r2SCAN run on H at the coincidence interface of Mo(001) with TiN(001), one solute atom per 0.79 nm², matched at 8:9 surface cells, rotated by 45°, TiN strained by -0.7% and -0.7% (remark: this method missed its lab check; an idealized interface, with no sites tried inside the TiN) finished: Rice-Wang change in the work of separation per solute atom (negative if embrittling) (solute on the Mo fracture surface) = -0.62 eV, change in the work of separation per area (solute on the Mo fracture surface) = -0.13 J/m²
PBEsol ΔSCF on r2SCAN+rVV10 geometries run on clean Si-Co-Si trilayer-terminated CoSi2(111), surface Si atom (bonded to 3 Co and 2 Si, and to Zn of the adsorbate; level with the adsorbate-free surface's top heavy atom; one of 3 alike) beside reacted ZnEt2 (split into C2H5Zn (on Co and Si) and C2H5 (on Si)), 0.91 nm⁻² coverage (remark: its lab check passed, but had no case like this; other products may be lower) finished: core-level Si 2p3/2 binding energy (from the Fermi level, calibrated to one measured line) = 98.92 eV, core-level Si 2p3/2 binding-energy shift (relative to the substrate's own line) = -0.66 eV
r2SCAN+rVV10 run on MgCl2(10-14) facet, reaction Mg* + 2 Cl* + 2 NH3(g) → Mg vacancy + MgCl2(NH3)2(g) at a top Mg atom (originally bonded to 5 Cl), surface area of 1.56 nm² per cell (remark: not checked against measurements) finished: overall reaction energy per atom removed = 0.94 eV
RPBE//rev-vdW-DF2 run on the reaction acac* + HCOOH* → Hacac* + HCOO* on Ni(111), Hacac: acetylacetone (enol), acac: acetylacetonate finished: activation barrier from the separately adsorbed reactants = 0.30 eV
ωB97M-V//ωB97X-D3(BJ) run on gas-phase dissociation SiH3(OPh)⁻ → SiH3⁻ + OPh (remark: not checked against measurements; the ion is at best metastable) finished: dissociation energy at 0 K = 1.75 eV
PBE0-D3(BJ)//ωB97X-D3(BJ) run on gaseous SbHMe, name: hydrido(methyl)antimony (remark: not checked against measurements) finished: vertical ionization energy = 8.09 eV, adiabatic ionization energy = 8.06 eV, vertical electron affinity = 0.96 eV, adiabatic electron affinity = 1.02 eV, anion vertical detachment energy = 1.01 eV
r2SCAN+rVV10 run on 6-atom palladium nucleus on clean WC(0001) (W-terminated), lowest-energy geometry found, no chemical reaction with the support (remark: this method missed its lab check; a larger cell may hold a lower, longer shape; this method wrongly makes the bulk metal magnetic) finished: energy per atom relative to the bulk metal = -0.60 eV
r2SCAN on r2SCAN+rVV10 geometries run on clean amorphous InGaZnO4, intact adsorbed GaMe3, 0.86 nm⁻² coverage (remark: one small patch, and a learned potential made the glass; at best metastable, as a reacted form is lower) finished: shift of the vacuum level by the adsorbate (relative to the adsorbate-free surface) = -0.41 eV
r2SCAN run on gallium antimonide (F-43m), Shockley partial with its Burgers vector at 90° to the dislocation line, Burgers vector 1/6⟨112⟩, line along ⟨110⟩, glide plane (111), core structure: glide set, with the single-period reconstruction, dipole array with cores 21 Å apart (remark: not checked against measurements; the cell has little or no gap, so it may not be converged) finished: smallest bond angle (at the Sb core) = 87 degrees, largest bond angle (at the Sb core) = 144 degrees
optB88-vdW//r2SCAN+rVV10 run on a-HfO2 (6.7 OH/nm²), reaction Hf(NMe2)4 → HfC8H24N4(H)* (in which the surface's O-H bond parts, with what it took from the surface in brackets; Hf(NMe2)4 = tetrakis(dimethylamido)hafnium) at a full inhibitor layer of butylamine (bound by BuNH2 + OH* → C4H10N* + H2O; 4.2 per nm²), less one molecule per cell,, A = 1.19 nm² per cell (remark: not checked against measurements; one patch of a glass that a learned potential made) finished: reaction energy (from the separated reactants to the adsorbed products) = -1.11 eV
harmonic transition-state theory on optB88-vdW//rev-vdW-DF2 run on MoO(NH3)* → Mo(NH3)* + O* on the Mo/N-terminated β-Mo2N(001) surface (remark: the same calculation in rev-vdW-DF2 missed its lab check on barriers) finished: log10 of the forward rate constant in s⁻¹ (200 °C) = 0.7, log10 of the forward rate constant in s⁻¹ (300 °C) = 2.9, log10 of the forward rate constant in s⁻¹ (400 °C) = 4.5, log10 of the backward rate constant in s⁻¹ (300 °C, per site at unit coverages) = 9.1
CCSD(T)//ωB97X-D3(BJ) run on electron-induced dipolar dissociation of gaseous SiF2Br into F⁻ and SiFBr⁺ (remark: not checked against measurements) finished: thermochemical threshold energy at 0 K = 11.12 eV
HSE06 run on α-quartz silica, pair made of a substitutional C impurity at the O site and a substitutional Mg impurity at the Si site, q = -1, S = 1/2, approximately C1 symmetry finished: net spin on all the C atoms = 0.75 electrons, net spin on all the Mg atoms = 0.00 electrons, net spin on all the O atoms = 0.17 electrons, net spin on all the Si atoms = 0.07 electrons
RPBE on r2SCAN+rVV10 geometries run on one Co atom on free-standing monolayer 1H-WS2 with a vacancy of one W and all its six S neighbours (remark: the same calculation in r2SCAN+rVV10 missed its lab check; the empty opening is metastable) finished: binding energy (at its deepest site, against the free atom, positive if bound) = 5.54 eV, energy relative to an adatom on the pristine sheet (at its deepest site) = -3.84 eV
r2SCAN+rVV10//rev-vdW-DF2 run on surface reaction Ir(PF3)3_ads → Ir(PF3)2_ads + PF3_ads over Ir(111) (remark: this method puts whole depositions too far uphill) finished: reaction energy (each species adsorbed separately) = -0.36 eV
r2SCAN on r2SCAN+rVV10 geometries run on adsorbate-free cubic-phase TaN(100) with structural distortion, surface Ta atom (bonded to 5 N, and to O of the adsorbate; 0.5 Å below the adsorbate-free surface's top heavy atom; one of 2 alike) beside intact adsorbed O2, 0.65 nm⁻² coverage (remark: the thin slab distorts; the surface is metastable, as it has a lower form; at best metastable, as a reacted form is lower) finished: Bader charge of Ta (ground state) = 2.04 e, Bader charge of Ta (with the core hole, counting its charge) = 1.57 e